1. hydroxylated m-HfO2(-111) with 2.3 terminal and 2.3 bridging OH/nm², etch step *Hf + *OH + HF(g) + HF(g) → *Hf-F + HF(g) + H2O(g) (HF turning OH into H2O, with a second HF as the proton's relay), surface unit cell of 1.31 nm²: r2SCAN+rVV10 length of the new Hf-F bond in the product 1.93 Å
2. alpha-Al2O3 [R-3c], C on O's site next to Si on Al's site, in its lowest form at each charge: hybrid DFT (HSE06) (remark: the supercell may bias an open shell's anisotropy; not checked against measurements) slope of the formation energy with tensile biaxial strain in the (001) plane (charge 0) -78 meV/%, slope of the formation energy with tensile strain under uniaxial stress along [100] (charge 0, minimum over orientations) -40 meV/%, slope of the formation energy with tensile strain under uniaxial stress along [100] (charge 0, maximum over orientations) -21 meV/%
3. Ru at the Σ3 (111)[1-10] symmetric tilt grain boundary in bcc W, substituting for W, 5.75 solute atoms per nm²: r2SCAN + Landauer transport (remark: this method missed its lab check on pure metals' clean boundaries; may not be converged) specific resistance added to the clean boundary's 0.9 fΩ m², specific resistance 2.37 fΩ m², mean electron reflection probability 66.7 %, Landauer conductance per area 0.2815 ×10¹⁵ S/m²
4. amorphous indium gallium zinc oxide with an atomic ratio of In:Ga:Zn = 1:2:1, O atom (of a hydroxyl; neighbours Ga at 2.03 Å (which has 5 O), Zn at 2.04 Å (4 O), In at 2.16 Å (6 O); H at 0.994 Å; 0.99 Å from the defect) at interstitial H (charge +1; as a hydroxyl; nearest metals Zn at 2.4 Å, Ga at 2.5 Å, In at 2.7 Å, Zn at 2.8 Å and Zn at 2.9 Å): DFT (r2SCAN) (remark: such values missed their lab check; a learned potential made the glass) quadrupole coupling C_Q of ¹⁷O -5.00 MHz, field-gradient asymmetry η 0.30
5. (111) crystal plane of beta-phase PbF2, as a surface, reaction Pb* + F* + H(Me2amd)(g) → Pb(Me2amd)* + HF(g) (Me2amd = N,N'-dimethylacetamidinate) at a top Pb atom (originally bonded to 7 F), surface unit cell of 1.35 nm²: ωB97M-V//r2SCAN+rVV10 (remark: not checked against measurements; may include a rearrangement of the surface) reaction energy of the ligand's uptake 0.74 eV
6. tetragonal RuO2 [P4_2/mnm], P interstitial migration, fast-diffusion direction, which lies in the (001) plane, PH3/H2 atmosphere at 1 bar per gas, dilute-limit model excluding compound formation: PBEsol + harmonic transition-state theory on rescaled r2SCAN geometries and vibrations (remark: not checked against measurements; run without spin, though r2SCAN would give the crystal moments; one saddle of the network is mostly a move of host atoms, with an assumed prefactor; a lower path may have been missed; beyond the dilute limit, so only a formal value) log10 of the permeability in atoms/(m s) (400 °C) 6.6, log10 of the permeability in atoms/(m s) (800 °C) 12.6
7. pristine β-Si3N4(0001), surface N atom (bonded to 2 Si, and to C of the adsorbate; 0.3 Å below the adsorbate-free surface's top heavy atom) beside reacted CHF3 (split into CHF (on N) and 2 × F (on Si)), θ = 0.67 nm⁻²: r2SCAN on r2SCAN+rVV10 geometries (remark: the surface is metastable, as it has a lower form; other products may be lower) Bader charge of N (ground state) -1.76 e
8. H2O2/F⁻-mediated oxidation of the Ge-Ge bond of GeH2(OH)-GeH3 (cluster model for Ge) in water, 3 more explicit waters, c(etchant) = 1 mol/L, etchant preassembled, oxidation in one step: ωB97M-V/SMD//B3LYP-D4 (remark: this method missed its lab check; ωB97M-V's barriers for Ge and SiGe are far above those from measured etch rates) gas-phase electronic part of the Gibbs energy barrier at 25 °C 5.2 kJ/mol, continuum solvation part of the Gibbs energy barrier at 25 °C 83.8 kJ/mol, zero-point part of the Gibbs energy barrier at 25 °C -5.7 kJ/mol, thermal enthalpy part of the Gibbs energy barrier at 25 °C 1.4 kJ/mol, entropic (-TΔS) part of the Gibbs energy barrier at 25 °C 48.5 kJ/mol
9. F-for-O substitution in amorphous In-Zn oxide with 1 In to every 2 Zn, on a fourfold-coordinated O site with Zn (1.96, 2.03 Å) and In (2.06, 2.46 Å) neighbors in the defect-free host: HSE06 (relaxed in HSE06) (remark: a learned potential made the glass; not checked against measurements; one site in one model) reaction energy of filling the O vacancy (negative if favourable) (from ½F2, charge 0 when empty and +1 when filled, Fermi level at the conduction band minimum) -4.20 eV, reaction energy of filling the O vacancy (negative if favourable) (from ½F2, charge +2 when empty and +1 when filled, Fermi level at the conduction band minimum) -6.14 eV
10. Si(100)-(2×1), with one OH and one H on each dimer, and every OH on the same side of the row, F atom (bonded to Ta; F-Ta 1.85 Å) of intact adsorbed TaF5, coverage 0.85 per nm²: PBEsol ΔSCF on r2SCAN+rVV10 geometries (remark: its lab check passed, but had no case like this; the surface is metastable, as it has a lower form; less sure, as electrons probably drifted into a level that the hole pulls down) core-level F 1s binding energy (from the vacuum level of the adsorbate-free surface, calibrated to one measured line) 690.75 eV
11. the gas-phase protolysis SiHCl(NH2)2 + NH3 → SiH(NH2)3 + HCl: transition-state theory with Eckart tunneling on ωB97M-V//ωB97X-D3(BJ) (remark: this method missed its lab check on rates) log10 of the rate constant in cm³ molecule⁻¹ s⁻¹ (100 °C, high-pressure limit) -17.9, log10 of the rate constant in cm³ molecule⁻¹ s⁻¹ (200 °C, high-pressure limit) -17.2, log10 of the rate constant in cm³ molecule⁻¹ s⁻¹ (300 °C, high-pressure limit) -16.7, log10 of the rate constant in cm³ molecule⁻¹ s⁻¹ (400 °C, high-pressure limit) -16.4
12. reaction ZrCp2* → Zr(cyclo[CCHCHCHCH])(Cp)* + H* on Al-terminated D023-ZrAl3(110): optB88-vdW//rev-vdW-DF2 (remark: this method puts whole depositions too far uphill; an adsorbate's ring lies on the surface, and has nearly left its metal) reaction energy (each species adsorbed separately) -0.37 eV
13. amorphous In-Ga mixed oxide with a molar In-to-Ga ratio of 2:1, In atom (bonded to 6 O at 2.05 to 2.32 Å), defect-free, melt-quenched sample 4: HSE06 on r2SCAN geometries (remark: such values missed their lab check, which had only other elements; a learned potential made the glass) quadrupole coupling C_Q of ¹¹⁵In -205 MHz
14. W_Sn-doped Zn2SnO4 (P4122) at 25% site fraction, 3.1×10²¹ W/cm³, regularly spaced neutral dopants, constrained to the pristine r2SCAN cell, no SO coupling: DFT (r2SCAN) (remark: the same calculation in HSE06 missed its lab check; dopant states pin the Fermi level, so the carrier count is an estimate) optical effective mass along c (undoped host with as many electrons in rigid bands) 0.320 m_e, optical effective mass perpendicular to c (undoped host with as many electrons in rigid bands) 0.314 m_e
15. Ni2Si [Pnma], Cl migration by the interstitial mechanism, in the slowest direction, along [001]: r2SCAN + harmonic transition-state theory (remark: not checked against measurements; the small cell strains the interstitial, raising its energy; the small cell strains the saddle, raising its energy; an unconverged hop may be higher; most of the impurity would be trapped at vacancies, so a measured diffusivity would be lower) log10 of the diffusivity in m²/s (100 °C) -17.7, log10 of the diffusivity in m²/s (400 °C) -12.8, log10 of the diffusivity in m²/s (800 °C) -10.6, activation energy of diffusion (Arrhenius slope at 400 °C) 0.81 eV, log10 of the diffusion prefactor D0 in m²/s (400 °C) -6.8
16. Zr on Si's site near the interface of orthorhombic Hf0.5Zr0.5O2(100) on amorphous SiO2, 1.1 Å into the amorphous SiO2 from interface 1, at a site bonded to 4 O: hybrid DFT (HSE06) (remark: one site in one model; involves a charge at which the stack's own anions bond to each other; this method missed its lab check; includes rebonding) mass-weighted displacement ΔQ between the charge states (+2/0) 12.3 amu^½ Å
17. hexagonal BN, Al_B-N_B associate, at the measured lattice, charge -1, spin 1/2, about C1 symmetry, nucleus: Al with 3 N at 1.80 Å, part of the defect, 2.41 Å from the atom with the most spin: hybrid DFT (HSE06) (remark: this charge is never the stable one; a lower, rearranged state exists; the isotropic part lacks core polarization) isotropic ²⁷Al hyperfine coupling a 405 MHz, axial ²⁷Al hyperfine coupling b (A∥ = a + 2b) 29.1 MHz
18. amorphous In-Ga mixed oxide with a molar In-to-Ga ratio of 1:2, Ga atom (neighbours O at 1.85, 1.87, 1.93 and 2.02 Å; H at 1.72 Å; nearest metal Ga at 2.89 Å; 1.72 Å from the defect) at interstitial H (charge -1; as H on metal; nearest metals Ga at 1.7 Å, In at 1.9 Å, Ga at 3.0 Å, Ga at 3.3 Å and In at 3.3 Å): HSE06 on r2SCAN geometries (remark: such values missed their lab check; a learned potential made the glass; usually not the lowest form at this charge) quadrupole coupling C_Q of ⁷¹Ga -11.7 MHz, field-gradient asymmetry η 0.09
19. amorphous Ga-Zn mixed oxide with a molar Ga-to-Zn ratio of 1:2, Zn atom (bonded to 4 O at 1.90 to 2.13 Å), defect-free, melt-quenched sample 7: HSE06 on r2SCAN geometries (remark: such values missed their lab check; a learned potential made the glass) quadrupole coupling C_Q of ⁶⁷Zn 26.3 MHz
20. vitreous ZnSnO3, reaction Sn-O + HF → Sn-F + H-O of one molecule with one Sn-O bond, for cleavage of one typical Sn–O bond of length 2.04 Å, Sn center bound to 6 O, departing O bound to 2 Sn and 1 Zn, angles at O of 127° and 128° to the bond: PBE0-D3(BJ) on r2SCAN+rVV10 geometries (remark: the same calculation in r2SCAN+rVV10 missed its lab check on reaction energies; a learned potential made the glass; other bonds change too; the search is unsure in glasses with a metal; the molecule falls apart with no barrier; the attacked bond doesn't fully break; includes a lasting rearrangement of the glass) reaction energy (from the free gas and the empty glass, negative if favourable) 0.28 eV
21. pristine (110) facet of rutile-phase GeO2, etch step CH2F2(g) → CH2F (on 1 O) + F (on 1 Ge) (CH2F2 breaking its C-F bond), 1.07 nm² supercell: transition-state theory on r2SCAN+rVV10 (remark: not checked against measurements; sensitive to the slab's thickness) log10 of the rate of crossing the barrier in s⁻¹ (from the gas at 1 Torr, per free site, 250 °C) -3.4, log10 of the rate of crossing the barrier in s⁻¹ (from the gas at 1 Torr, per free site, 600 °C) -1.4, log10 of the rate constant of crossing the barrier in s⁻¹ (from the adsorbed state, 25 °C) -8.5, log10 of the rate constant of crossing the barrier in s⁻¹ (from the adsorbed state, 250 °C) 0.5, log10 of the rate constant of crossing the barrier in s⁻¹ (from the adsorbed state, 600 °C) 5.3
22. (CH3)3SiN(CH3)2 adsorbed on bare Nb(110), 0.81 intact molecules per nm²: r2SCAN+rVV10 (remark: this method missed its lab check) adsorption energy (negative if bound) -1.15 eV
23. bare Pt(111), reaction F* + H* → HF (ligand's removal by adsorbed hydrogen; following HF → F* + H*), 1.07 nm² cell: r2SCAN+rVV10 (remark: not checked against measurements; its electronic state is in doubt) activation barrier 0.36 eV, reverse barrier (from the adsorbed products) 0.74 eV
24. tetragonal ordered In0.5Al0.5P [P-4m2], Zr_In defect: hybrid DFT (HSE06) (remark: a lower state may be missing; a charge may not be stable; a further charge may be stable; this method missed its lab check) lowest stable charge -1 e
25. an O vacancy near the interface of SiO2 on Si(001) (model 3), 2.0 Å into the amorphous SiO2 from interface 1, total charge 0, reaction: Si-Si + H2O → Si-OH + H-Si: HISS (remark: one path at one site in one model; not checked against measurements) forward barrier 1.05 eV, reverse barrier 2.47 eV, reaction energy (final less initial state) -1.42 eV
26. hexagonal Ti5Si3 [P6_3/mcm], Bi_Ti defect, most stable of the symmetry-inequivalent sites, chemical-potential limits from the pure elements or the onset of spontaneous vacancies, other compounds neglected: RPBE on r2SCAN geometries (remark: not checked against measurements) solution energy (Ti-rich, Bi from bulk Bi) 3.38 eV, solution energy (Si-rich, Bi from bulk Bi) 2.18 eV
27. the aqueous oxidation of the Si-C bond of Si(OH)2F-CH3 (a cluster model of a low-k organosilicate) by H2O2, 3 further explicit waters, etchant at 1 mol/L, multistep oxidation: ωB97M-V/SMD//B3LYP-D4 (remark: this method missed its lab check; probably too high, as this functional overestimates saddles with a long O-O bond) Gibbs energy of the second transition state relative to the separated reactants (C-O forms, Si-C breaks and O-O breaks, 25 °C) 158.8 kJ/mol
28. gaseous PdMe2, name: dimethylpalladium: binary-encounter-Bethe (BEB) theory on G0W0 levels//ωB97X-D3(BJ) (remark: not checked against measurements) electron-impact ionization rate coefficient (Maxwellian electrons, kT = 2 eV) 7e-16 m³/s, electron-impact ionization rate coefficient (Maxwellian electrons, kT = 3 eV) 4.6e-15 m³/s, electron-impact ionization rate coefficient (Maxwellian electrons, kT = 5 eV) 2.5e-14 m³/s, electron-impact ionization rate coefficient (Maxwellian electrons, kT = 10 eV) 1.1e-13 m³/s
29. Rh(CF3C(O)CC(CF3)O)(CO)2(ads) → Rh(CO)2(ads) + CF3C(O)CC(CF3)O(ads) on Rh(100): rev-vdW-DF2 (remark: this method missed its lab check; only an estimate, as no saddle converged) activation barrier from the adsorbed reactant 0.56 eV
30. SiH3SiH2 adsorbed on Si-terminated tetragonal MoSi2(112) precovered with 3.6 (Cp) per nm², 1.65 nm² surface supercell: r2SCAN+rVV10//rev-vdW-DF2 (remark: the same calculation in rev-vdW-DF2 missed its lab check on clean surfaces; the search may have missed a lower arrangement of the layer) formation energy (against SiH4(g) and H2(g)) 0.08 eV
31. O interstitial defect in a low-density amorphous InGaZnO4 network (5.53 g cm⁻³), at a site where it rests at charge 0 as a peroxide ion, with O bonded to Zn at 2.00 Å, Ga at 2.05 Å, In at 2.38 Å, and O bonded to Zn at 1.97 Å, Zn at 2.11 Å, Fermi level at the conduction band minimum, against ½O2: hybrid DFT (HSE06) (remark: a learned potential made the glass; not checked against measurements, and a related check on crystals missed; one site in one model; includes a lasting rearrangement of the glass) formation energy (charge -2) -1.27 eV
32. cubic Nb3Al [Pm-3n], freestanding [100]-oriented nanowire, 0.83 nm in diameter,, 16-atom Al4Nb12 repeat unit, axial transport at 300 K: PBEsol on rescaled r2SCAN geometries (remark: not checked against measurements; very sensitive to the Fermi level) ballistic conductance (Fermi level shifted by -0.2 eV) 4.12 G₀, ballistic conductance (Fermi level shifted by -0.1 eV) 3.72 G₀, ballistic conductance (Fermi level shifted by +0.1 eV) 4.98 G₀, ballistic conductance (Fermi level shifted by +0.2 eV) 5.23 G₀